Simulation summary

When the (100) facet of Al₂TeSe₄ (I4/m, tetragonal) (11.2 Å film) is calculated with PET-OMat-S (machine-learned potential), the surface energy is 0.19 J/m².

We ran hybrid DFT (HSE06) on GaAl₂N₂P (P3m1, trigonal) and found that its bulk modulus is 145 GPa.

We ran DFT (PBEsol) on a neutral B interstitial in Sc2ZrPd3 (P4/mmm) (24-atom cell, from the pure elements) and found that its formation energy is -0.41 eV.

When a zinc-for-aluminum substitution (Zn_Al) in Co₂AlSi₂ (P3̄m1, trigonal) (1 in 9) is calculated with DFT (r2SCAN), the substitution energy is 0.99 eV.

When TiWCo₂Si₄ (P2/m, monoclinic) is calculated with PET-OMat-S (machine-learned potential), the volume is 13.2 Å³ per atom.

We ran vdW-DF on Zr substituting for Nb in 1T-NbSe2 (P-3m1) (25% Zr) and found that its density of states within about 0.4 eV of the Fermi level is 0.572 states/eV per atom.

When the neutral tungsten self-interstitial (Wᵢ) in W₂SSe₃ (P3m1, trigonal) (48-atom cell) is calculated with LAK, the calculated gap between filled and empty levels is 0.000 eV.

We ran DFT (r2SCAN) on a neutral Y-on-Au antisite (next to 4 Al, 5 Au and 1 Y) in YAu8Al4 (P-1) (26-atom cell, from the pure elements) and found that its formation energy is -1.60 eV.

We ran HISS on a two-dimensional structure of Hf₂TaSe₃Te₃ (Cm, monoclinic) (2 layers) and found that its density of states within about 0.2 eV of the Fermi level is 0.274 states/eV per atom.

We ran DFT (r2SCAN) on a chlorine-for-phosphorus substitution (Cl_P) in Cr₆AlP (Pm3̄, cubic) (1 in 4) and found that its substitution energy is 5.09 eV.

We ran DFT (PBEsol) on the (100) facet of Fe₄ZnGa (C2/m, monoclinic) (3.5 Å film) and found that its density of states within about 0.2 eV of the Fermi level is 0.714 states/eV per atom, its spin polarisation near the Fermi level is -50.10 % and its largest spin moment on one atom is 2.728 μB.

We ran HSE06+D3(BJ) on PtPd₃Te₈ (C2/m, monoclinic) (remark: doubtful: it includes the strain energy of another functional's geometry) and found that its formation energy is -0.44 eV per atom.

When Ba₂LaTaO₆ (C2/m, monoclinic) is calculated with hybrid DFT (HSE06), the shear modulus (Hill average) is 47.91 GPa, the Young's modulus (Hill average) is 128.3 GPa, the Poisson's ratio (Hill average) is 0.339, the longitudinal speed of sound in a polycrystal is 5.248 km/s, the transverse speed of sound in a polycrystal is 2.591 km/s and the elastic Debye temperature is 343.2 K.

We ran PET-MAD-S 1.6 (machine-learned potential) on CaIrP (P213) and found that its bulk modulus is 110 GPa.

We ran DFT (PBEsol) on Rb₃O₄F (I4/mmm, tetragonal) and found that its density of states within about 0.2 eV of the Fermi level is 1.362 states/eV per atom, its shear modulus (Hill average) is 10.29 GPa, its Young's modulus (Hill average) is 26.98 GPa, its elastic constant C11 is 40.55 GPa, its elastic constant C12 is 26.78 GPa and its elastic constant C13 is 8.18 GPa.

We ran HISS on a neutral oxygen interstitial defect (Oᵢ) in Pt₅Zn₆ (Immm, orthorhombic) (33-atom cell) and found that its density of states within about 0.4 eV of the Fermi level is 0.187 states/eV per atom.

We ran mBEEF on Ta₄W₃ (R3̄m, rhombohedral) and found that its density of states within about 0.4 eV of the Fermi level is 0.837 states/eV per atom.

When a neutral N vacancy (site 2 of 4) in InAlN2 (Pmn21) (32-atom cell) is calculated with SOGGA11, the calculated gap between filled and empty levels is 0.000 eV.

We ran DFT (PBEsol) on an aluminum-for-copper substitution (Al_Cu) in infinite-layer SrCuO₂ (8.33% Al) and found that its density of states within about 0.4 eV of the Fermi level is 0.175 states/eV per atom.

We ran hybrid DFT (HSE06) on a neutral Co interstitial in 4H-SiC (P63mc) (72-atom cell, from the pure elements) (remark: doubtful: it includes the strain energy of another functional's geometry) and found that its formation energy is 5.05 eV.

When InAl₄AsSb₄ (Imm2, orthorhombic) is calculated with DFT (r2SCAN), the hole mass (harmonic mean over directions) is 0.200 m_e.

When the (110) facet of MgSc₂Ir (P4/mmm, tetragonal) (4.4 Å film) is calculated with TM, the work function is 3.48 eV.

We ran DFT (r2SCAN) on InAl₂N₃ (Cc, monoclinic) and found that its lattice constant a is 5.590 Å, its lattice constant b is 9.730 Å and its lattice constant c is 5.554 Å.

When neutral germanium on the arsenic site (Ge_As) in BaPd₂GeAs (I4/mmm, tetragonal) (30-atom cell, from the pure elements) is calculated with hybrid DFT (HSE06) (remark: doubtful: it includes the strain energy of another functional's geometry), the formation energy is 0.57 eV.

When Hf₃Zr₂CN₄ (C2/m, monoclinic) is calculated with MS0, the density of states within about 0.4 eV of the Fermi level is 0.268 states/eV per atom.

When the (010) facet of Ag₂Al (P2₁/m, monoclinic) (7.5 Å film) is calculated with hybrid DFT (HSE06), the work function is 4.16 eV.

We ran HISS on Pt₅Sn (C2/m, monoclinic) and found that its density of states within about 0.2 eV of the Fermi level is 0.566 states/eV per atom.

When H substituting for O (site 1 of 3) in UO3 (P212121) (1 in 24) is calculated with hybrid DFT (HSE06) (remark: doubtful: it includes the strain energy of another functional's geometry), the substitution energy is 3.56 eV.

We ran MACE-MPA-0 (machine-learned potential) on a hafnium-for-zirconium substitution (Hf_Zr) in Sc₂ZrAl₆ (P6/mmm, hexagonal) (1 in 6) and found that its substitution energy is 0.30 eV.

When the (001) surface of Ra2GeO4 (I4/mmm) (13.3 Å film) is calculated with hybrid DFT (HSE06), the surface energy is 0.19 J/m².

When LiFeSn₂O₆ (R3, rhombohedral) is calculated with LDA+U, the hole mass (harmonic mean over directions) is 1.833 m_e and the largest spin moment on one atom is 4.143 μB.

We ran revTPSS on a neutral vacancy on the silicon sublattice (V_Si) (8-fold site) in C49 titanium disilicide (30-atom cell) and found that its density of states within about 0.4 eV of the Fermi level is 0.329 states/eV per atom.